DFT results

Crystal & Symmetry & Functional & Result \\
\hline
LiAuTe & F$\bar{4}$3m & a learned potential, quasi-harmonic to first order, on a structure that the potential relaxed and DFT didn't & α$_{L}$ (directional avg., 300 K, ML potential) 21.0 ppm/°C; mean Grüneisen constant at 300 K using a machine-learned force field 2.25; thermal pressure coefficient αK_T at 300 K (MLIP) 4.09 MPa/K; a-axis CTE at 300 K (MLIP) 21.0 ppm/°C; α$_{b}$ (300 K, MLIP) 21.0 ppm/°C; MLIP-predicted c-axis CTE at 300 K 21.0 ppm/°C \\
Ca$_{2}$MgRh$_{5}$Si$_{2}$ & P4/mbm & a learned potential, quasi-harmonic to first order, on a structure that the potential relaxed and DFT didn't & α$_{L}$ (directional avg., 300 K, ML potential) 10.0 ppm/°C; average coefficient of linear thermal expansion between 300 and 1000 K from a machine-learned interatomic potential 10.7 ppm/°C; mean Grüneisen constant at 300 K using a machine-learned force field 1.49; thermal pressure coefficient αK_T at 300 K (MLIP) 3.48 MPa/K; a-axis CTE at 300 K (MLIP) 8.4 ppm/°C; α$_{b}$ (300 K, MLIP) 8.4 ppm/°C \\
LaCuSi & P6$_{3}$/mmc & PET-OMat, quasi-harmonic to first order, on a structure that the potential relaxed and DFT didn't & α$_{L}$ (directional avg., 300 K, ML potential) 15.1 ppm/°C; mean Grüneisen constant at 300 K using a machine-learned force field 2.00; thermal pressure coefficient αK_T at 300 K (MLIP) 3.64 MPa/K; a-axis CTE at 300 K (MLIP) 7.2 ppm/°C; α$_{b}$ (300 K, MLIP) 7.2 ppm/°C; MLIP-predicted c-axis CTE at 300 K 30.8 ppm/°C \\
Hf$_{2}$NbZn & Fm$\bar{3}$m & a learned potential, quasi-harmonic to first order, on a structure that the potential relaxed and DFT didn't & α$_{L}$ (directional avg., 300 K, ML potential) 9.0 ppm/°C; average coefficient of linear thermal expansion between 300 and 1000 K from a machine-learned interatomic potential 9.3 ppm/°C; mean Grüneisen constant at 300 K using a machine-learned force field 1.55; thermal pressure coefficient αK_T at 300 K (MLIP) 3.29 MPa/K; a-axis CTE at 300 K (MLIP) 9.0 ppm/°C; α$_{b}$ (300 K, MLIP) 9.0 ppm/°C \\
Zr2SnB & P63/mmc & a learned potential, quasi-harmonic to first order, on a structure that the potential relaxed and DFT didn't & α$_{L}$ (directional avg., 300 K, ML potential) 7.1 ppm/°C; average coefficient of linear thermal expansion between 300 and 1000 K from a machine-learned interatomic potential 7.7 ppm/°C; mean Grüneisen constant at 300 K using a machine-learned force field 1.35; thermal pressure coefficient αK_T at 300 K (MLIP) 2.53 MPa/K; a-axis CTE at 300 K (MLIP) 7.1 ppm/°C; α$_{b}$ (300 K, MLIP) 7.1 ppm/°C \\
Li3Ni2Cu3 & P-62m & PET-OMat, quasi-harmonic to first order (on a structure that the potential relaxed and DFT didn't) & α$_{L}$ (directional avg., 300 K, ML potential) 18.3 ppm/°C; mean Grüneisen constant at 300 K using a machine-learned force field 1.38; a-axis CTE at 300 K (MLIP) 17.9 ppm/°C; α$_{b}$ (300 K, MLIP) 17.9 ppm/°C; MLIP-predicted c-axis CTE at 300 K 19.1 ppm/°C \\
Pd$_{2}$In$_{3}$Pb & Pmma & a learned potential, quasi-harmonic to first order, on a structure that the potential relaxed and DFT didn't & α$_{L}$ (directional avg., 300 K, ML potential) 14.7 ppm/°C; average coefficient of linear thermal expansion between 300 and 1000 K from a machine-learned interatomic potential 15.0 ppm/°C; mean Grüneisen constant at 300 K using a machine-learned force field 1.95; thermal pressure coefficient αK_T at 300 K (MLIP) 3.57 MPa/K; a-axis CTE at 300 K (MLIP) 15.0 ppm/°C; α$_{b}$ (300 K, MLIP) 14.5 ppm/°C \\
cubic CuPd₆MgB & F-43m, cubic & a learned potential, quasi-harmonic to first order, on a structure that the potential relaxed and DFT didn't & α$_{L}$ (directional avg., 300 K, ML potential) 10.9 ppm/°C; average coefficient of linear thermal expansion between 300 and 1000 K from a machine-learned interatomic potential 11.6 ppm/°C; mean Grüneisen constant at 300 K using a machine-learned force field 1.98; thermal pressure coefficient αK_T at 300 K (MLIP) 5.37 MPa/K; a-axis CTE at 300 K (MLIP) 10.9 ppm/°C; α$_{b}$ (300 K, MLIP) 10.9 ppm/°C \\
Gd$_{3}$Co$_{7}$Ni$_{2}$B$_{6}$ & Cmmm & a learned potential, quasi-harmonic to first order, on a structure that the potential relaxed and DFT didn't & α$_{L}$ (directional avg., 300 K, ML potential) 8.6 ppm/°C; average coefficient of linear thermal expansion between 300 and 1000 K from a machine-learned interatomic potential 9.9 ppm/°C; mean Grüneisen constant at 300 K using a machine-learned force field 1.57; thermal pressure coefficient αK_T at 300 K (MLIP) 4.96 MPa/K; a-axis CTE at 300 K (MLIP) 5.5 ppm/°C; α$_{b}$ (300 K, MLIP) 7.0 ppm/°C \\
Y$_{3}$Zn$_{6}$Ga$_{5}$ & Immm & a learned potential, quasi-harmonic to first order, on a structure that the potential relaxed and DFT didn't & α$_{L}$ (directional avg., 300 K, ML potential) 16.3 ppm/°C; average coefficient of linear thermal expansion between 300 and 1000 K from a machine-learned interatomic potential 16.7 ppm/°C; mean Grüneisen constant at 300 K using a machine-learned force field 1.75; thermal pressure coefficient αK_T at 300 K (MLIP) 3.87 MPa/K; a-axis CTE at 300 K (MLIP) 14.9 ppm/°C; α$_{b}$ (300 K, MLIP) 17.6 ppm/°C \\
Zr$_{5}$Si$_{3}$N & P6$_{3}$/mcm & a learned potential, quasi-harmonic to first order, on a structure that the potential relaxed and DFT didn't & α$_{L}$ (directional avg., 300 K, ML potential) 7.4 ppm/°C; average coefficient of linear thermal expansion between 300 and 1000 K from a machine-learned interatomic potential 8.1 ppm/°C; mean Grüneisen constant at 300 K using a machine-learned force field 1.63; thermal pressure coefficient αK_T at 300 K (MLIP) 3.53 MPa/K; a-axis CTE at 300 K (MLIP) 4.3 ppm/°C; α$_{b}$ (300 K, MLIP) 4.3 ppm/°C \\
YCuAl & P-62m & a learned potential, quasi-harmonic to first order, on a structure that the potential relaxed and DFT didn't & α$_{L}$ (directional avg., 300 K, ML potential) 13.1 ppm/°C; average coefficient of linear thermal expansion between 300 and 1000 K from a machine-learned interatomic potential 13.6 ppm/°C; mean Grüneisen constant at 300 K using a machine-learned force field 1.61; thermal pressure coefficient αK_T at 300 K (MLIP) 3.31 MPa/K; a-axis CTE at 300 K (MLIP) 12.0 ppm/°C; α$_{b}$ (300 K, MLIP) 12.0 ppm/°C \\
Zr5Pd3H & P63/mcm & a learned potential, quasi-harmonic to first order, on a structure that the potential relaxed and DFT didn't & α$_{L}$ (directional avg., 300 K, ML potential) 12.3 ppm/°C; mean Grüneisen constant at 300 K using a machine-learned force field 2.33; thermal pressure coefficient αK_T at 300 K (MLIP) 5.12 MPa/K; a-axis CTE at 300 K (MLIP) -24.3 ppm/°C; α$_{b}$ (300 K, MLIP) -24.3 ppm/°C; MLIP-predicted c-axis CTE at 300 K 85.4 ppm/°C \\
La$_{3}$Tl$_{4}$Ge & I4/mcm & a learned potential, quasi-harmonic to first order, on a structure that the potential relaxed and DFT didn't & α$_{L}$ (directional avg., 300 K, ML potential) 13.6 ppm/°C; average coefficient of linear thermal expansion between 300 and 1000 K from a machine-learned interatomic potential 13.8 ppm/°C; mean Grüneisen constant at 300 K using a machine-learned force field 1.79; thermal pressure coefficient αK_T at 300 K (MLIP) 2.61 MPa/K; a-axis CTE at 300 K (MLIP) 14.0 ppm/°C; α$_{b}$ (300 K, MLIP) 14.0 ppm/°C \\
LuPdAs & P$\bar{6}$2m & a learned potential, quasi-harmonic to first order, on a structure that the potential relaxed and DFT didn't & α$_{L}$ (directional avg., 300 K, ML potential) 13.2 ppm/°C; average coefficient of linear thermal expansion between 300 and 1000 K from a machine-learned interatomic potential 13.5 ppm/°C; mean Grüneisen constant at 300 K using a machine-learned force field 2.22; thermal pressure coefficient αK_T at 300 K (MLIP) 4.89 MPa/K; a-axis CTE at 300 K (MLIP) 14.8 ppm/°C; α$_{b}$ (300 K, MLIP) 14.8 ppm/°C \\
DyMgPb & I4/mmm & PET-OMat, quasi-harmonic to first order (on a structure that the potential relaxed and DFT didn't) & α$_{L}$ (directional avg., 300 K, ML potential) 13.9 ppm/°C; mean Grüneisen constant at 300 K using a machine-learned force field 1.49; a-axis CTE at 300 K (MLIP) 10.6 ppm/°C; α$_{b}$ (300 K, MLIP) 10.6 ppm/°C; MLIP-predicted c-axis CTE at 300 K 20.4 ppm/°C \\